ordered Sn0.5Si0.5Pb3 (P3m1) was studied in rSCAN (remark: doubtful: it includes the strain energy of another functional's geometry), where its ΔHf equals 0.3 eV/atom.

intermetallic ScRhAu2 (P4/mmm) was studied in HSE06 hybrid DFT (remark: doubtful: it includes the strain energy of another functional's geometry), where its ΔHf equals -0.8 eV/atom.